- V4CrS4 [I4/m]: BLYP (remark: doubtful: it includes the strain energy of another functional's geometry) heat of formation -0.80 eV/atom
- palmierite-type strontium orthovanadate, -0.75% [1-100] uniaxial strain: HSE06+BSE EB of the lowest-lying direct exciton 1.919 eV, lowest bright exciton energy 3.922 eV, real part of the complex refractive index at 589 nm with excitonic effects 2.027
- Cs2PdF6 [Fm-3m]: SCAN+rVV10 me* 2.86 m₀
- LuAlH4F2 [I4/mmm]: HSE06 calculated Eg 3.95 eV
- La2MnPt3As4 [P-4m2], non-spin-polarized: r²SCAN a 4.349 Å, unit-cell parameter c 10.11 Å, crystal density 10.58 g cm⁻³, average distance from each atom to its closest neighbor 2.673 Å
- Mn3Co3Pt2Ni2 [P4mm]: PET-OMat-S (machine-learned potential) polycrystalline shear modulus in the Voigt-Reuss-Hill approximation 65.49 GPa, isotropic Young's modulus in the Voigt–Reuss–Hill (VRH) scheme 175.2 GPa, single-crystal elastic constant C11 263.8 GPa, single-crystal elastic constant C12 93.54 GPa, single-crystal elastic constant C13 171.3 GPa, single-crystal elastic constant C33 230.8 GPa
- cesium hexafluorosilicate [Fm-3m]: TM (remark: doubtful: it includes the strain energy of another functional's geometry) heat of formation -3.26 eV/atom [measured: formation enthalpy = -2801 kJ/mol (298 K)]
- W3Pd2 [I4/mmm], +1% (110) biaxial strain: PET-OMAD-S (machine-learned potential) mean atomic volume 15.1 A^3/atom